Within DFT (PBEsol), NaLi3H4 in Pmmm (+1.5% biaxial strain in the (100) plane, other dimensions held) is found to have a hole mass (harmonic mean over directions) of 0.631 m_e, an energy relative to the unstrained cell of 0.552 meV/atom and a mean in-plane stress, positive in tension of 1.312 GPa.
ZnMgSi₂O₆ in R3, #146 was studied in DFT (PBEsol) (remark: doubtful), where its hole mass (harmonic mean over directions) equals 2.215 m_e.
YNbO4 in Cmmm was studied in DFT (PBE), where its hole mass (harmonic mean over directions) equals 2.369 m_e, its shear modulus (Hill average) equals 76.03 GPa, its Young's modulus (Hill average) equals 198.2 GPa, its Poisson's ratio (Hill average) equals 0.303 and its longitudinal speed of sound in a polycrystal equals 7.303 km/s.
colquiriite-type LiSAF (on the lattice of LiCaAlF6) was studied in DFT (PBE) (remark: doubtful), where its hole mass (harmonic mean over directions) equals 4.572 m_e.
KCuO in I4/mmm (on the lattice of RbCuO) was studied in mBJ (remark: doubtful), where its hole mass (harmonic mean over directions) equals 2.004 m_e.
Within DFT (PBE), Zn₂Mg₂Se₃Te in P3m1, #156 (on the lattice of Mg2Cd2Se3Te) is found to have a hole mass (harmonic mean over directions) of 0.423 m_e.
Within DFT (LDA), GeSi₂ in Cm, #8 (-0.75% uniaxial strain along [001]) is found to have a hole mass (harmonic mean over directions) of 0.183 m_e.
M'-YTaO4 in P2/c (at 5 GPa) was studied in DFT (PBE), where its hole mass (harmonic mean over directions) equals 1.899 m_e.